crystal  space group  system  method  remark  result
β-Si3N4(0001) with 6.0 NH2 and 6.0 NH per nm²  -  band of the antisymmetric C-H stretch of CH3 bonded to N (the higher in wavenumber of 2 such; one mode per cell) at the reacting site before the step N-Hf(NH2)(NEtMe)2* + NH3 → N-Hf(NH2)2(NEtMe)* + HNEtMe (earlier: Hf(NEtMe)4 binds at N-H and loses NEtMe as HNEtMe, then NH3 replaces the grafted group's NEtMe with NH2, releasing HNEtMe), 1.5 nm² cell  GGA-PBEsol  such values missed their lab check in r2SCAN+rVV10  harmonic frequency 2992 cm^-1
wurtzite gallium(III) nitride  P6₃mc  defect pair of a missing Ga atom and Sc substituting for Ga, charge -3, atom: Sc with 4 N at 1.93 to 2.18 Å, part of the defect  HSE06 ΔSCF on r2SCAN geometries  such values missed their lab check, which had only other elements  Sc 2p binding energy minus that of scandium substituting for gallium in charge state 0 -1.64 eV
an O vacancy near the interface of SiO2 on the polar faces of 4H-SiC  -  5.2 Å into the amorphous SiO2 from interface 1, the Si face, (0001), of 4H-SiC against SiO2, total charge +1, reaction: Si-H-Si → Si-Si + H on a nearby anion  r2SCAN + transition-state theory with a kT/h prefactor  one path at one site in one model; not checked against measurements  log10 k_f (k_f in s⁻¹, ZPE-corrected) at 125 °C -17.7; log10 k_f (k_f in s⁻¹, ZPE-corrected) at 400 °C -5.0
(101̄0) surface of AlN, capped with one NH₂ per top-layer Al and one H per top-layer N, after uptake of 8.6 HCl per nm²  -  in-plane supercell area: 0.93 nm2  HSE06//r2SCAN+rVV10  a rebuilt layer, which a real surface needn't reach  E_CBM − E_vac for the slab's top half -1.58 eV
gaseous SbCl3(NMe3)⁺  -  doublet, in loosely held pieces, cation of: trichloro(trimethylamine)antimony  ωB97X-D3(BJ)  -  zero-point vibrational energy 3.381 eV
wurtzite Al₀.₈₆B₀.₁₄N(0001) capacitor with Mo-terminated MoN(0001) electrodes under short-circuit boundary conditions  -  N = 8 cation planes, zigzag-chain ordering of the minority cation, MoN (NiAs type) strained to the film, monodomain  PBEsol on r2SCAN+rVV10 geometries  the same calculation in r2SCAN+rVV10 missed its lab check; the electrode is strained by up to 6.4%; an interface reacted; includes any change in the interface's bonding  change in electron barrier height on polarisation reversal (pointing away from the electrode minus towards it) -0.18 eV
amorphous indium zinc oxide with an atomic In:Zn ratio of 1:3  -  O atom (bonded to 5 Zn; 2.94 Å from the defect) at interstitial H (charge -1; as H on metal; nearest metals Zn at 1.6 Å, In at 1.9 Å, Zn at 2.7 Å, Zn at 3.0 Å and Zn at 3.1 Å)  LAK on r2SCAN geometries  such values missed their lab check; a learned potential made the glass; usually not the lowest form at this charge  ¹⁷O quadrupole coupling constant (C_Q) 2.28 MHz
MoCp(NO) adsorbed on Mo(111)  -  -  rev-vdW-DF2  this method missed its lab check; some starts fell apart, so it may be short-lived  formation energy relative to Mo(s), CH₄(g), NH₃(g), H₂O(g) and H₂(g) 4.71 eV